DFT results

| formula | case | theory | remark | piezoelectric constant d33,f of a clamped film (along its normal) [pm/V] |
|---|---|---|---|---|
| polar o-HfO₂ with 6.25% of the cations replaced by Sc and 1.56% of the O sites left vacant as compensation | ε_biax = +2%, (111) film, one Hf₃₀Sc₂O₆₃ SQS, monodomain, axes: 1 long, 3 along P (P = 0 in fluorite) | r2SCAN meta-GGA | not checked against measurements | -0.07 |
| wurtzite AlN with In on 8.33% of the cation sites | (0001) film at -2% biaxial strain, one quasi-random Al44In4N48 cell, single domain | DFT (PBEsol) | the same calculation in r2SCAN+rVV10 missed its lab check | 2.90 |
| titanium-doped ZrO₂ in the polar Pca2_1 phase, Ti on 6.25% of cation sites | ε_biax = 0%, (001) film, one Zr₃₀Ti₂O₆₄ SQS, monodomain, axes: 1 long, 3 along P (P = 0 in fluorite) | r2SCAN meta-GGA | not checked against measurements | -5.44 |
| polar o-HfO₂ with 12.5% of the cations replaced by Sc and 3.12% of the O sites left vacant as compensation | ε_biax = 0%, (111) film, one Hf₂₈Sc₄O₆₂ SQS, monodomain, axes: 1 long, 3 along P (P = 0 in fluorite) | r²SCAN+rVV10 | not checked against measurements | -1.83 |
| wurtzite GaN doped with 16.7% La on the cation sites | (0001) thin film under +2% biaxial strain, one quasirandom Ga₄₀La₈N₄₈ supercell, monodomain state | r2SCAN meta-GGA | the same calculation in r2SCAN+rVV10 missed its lab check | 4.12 |
| polar o-ZrO₂ with 3.12% of the cations replaced by Sr and 1.56% of the O sites left vacant as compensation | ε_biax = -2%, (111) film, one Zr₃₁SrO₆₃ SQS, monodomain, axes: 1 long, 3 along P (P = 0 in fluorite) | DFT (PBEsol) | not checked against measurements | -4.75 |
| AlN (wurtzite), Mg content 8.33% and Zr content 8.33% of cation sites | (0001) thin film under -2% biaxial strain, one quasirandom Al₄₀Mg₄Zr₄N₄₈ supercell, monodomain state | r²SCAN+rVV10 | this method missed its lab check | 4.14 |
| polar o-HfO₂ with 6.25% of the cations replaced by Nd and 1.56% of the O sites left vacant as compensation | ε_biax = -2%, (111) film, one Hf₃₀Nd₂O₆₃ SQS, monodomain, axes: 1 long, 3 along P (P = 0 in fluorite) | DFT-LDA | not checked against measurements | -3.49 |
| wurtzite ZnO doped with 25% Be on the cation sites | (0001) thin film under -1% biaxial strain, one quasirandom Zn₃₆Be₁₂O₄₈ supercell, monodomain state | DFT (PBEsol) | the same calculation in r2SCAN+rVV10 missed its lab check | 3.36 |
| polar o-ZrO₂ with 3.12% of the cations replaced by Ca and 1.56% of the O sites left vacant as compensation | ε_biax = +3%, (111) film, one Zr₃₁CaO₆₃ SQS, monodomain, axes: 1 long, 3 along P (P = 0 in fluorite) | DFT-LDA | not checked against measurements | 6.78 |
| polar o-ZrO₂ with 6.25% of the cations replaced by La and 1.56% of the O sites left vacant as compensation | ε_biax = +2%, (111) film, one Zr₃₀La₂O₆₃ SQS, monodomain, axes: 1 long, 3 along P (P = 0 in fluorite) | DFT-LDA | not checked against measurements | -0.08 |
| wurtzite Al₀.₇₅Sc₀.₂₅N doped with 8.33% B on the cation sites | (0001) thin film under +3% biaxial strain, one quasirandom Al₃₂Sc₁₂B₄N₄₈ supercell, monodomain state | DFT-LDA | the same calculation in r2SCAN+rVV10 missed its lab check | 23.87 |
| wurtzite AlN with Sc on 8.33% of the cation sites | (0001) film at -2% biaxial strain, one quasi-random Al44Sc4N48 cell, single domain | r²SCAN+rVV10 | not checked against measurements | 3.38 |
| polar o-HfO₂ with 3.12% of the cations replaced by Mg and 1.56% of the O sites left vacant as compensation | ε_biax = +3%, (111) film, one Hf₃₁MgO₆₃ SQS, monodomain, axes: 1 long, 3 along P (P = 0 in fluorite) | r2SCAN meta-GGA | not checked against measurements; functionals disagree widely | 0.71 |
| polar orthorhombic (Pca21) HfO2 with Sr on 6.25% of the cation sites and compensating vacancies on 3.12% of the O sites | (111) film at +2% biaxial strain, one quasi-random Hf30Sr2O62 cell, single domain, axis 1 the long one and 3 along the polarization as counted from fluorite | DFT (PBEsol) | not checked against measurements; the polar phase is strongly distorted | 2.27 |
| wurtzite AlN doped with 33.3% In on the cation sites | (0001) thin film under +2% biaxial strain, one quasirandom Al₃₂In₁₆N₄₈ supercell, monodomain state | r2SCAN meta-GGA | the same calculation in r2SCAN+rVV10 missed its lab check | 5.62 |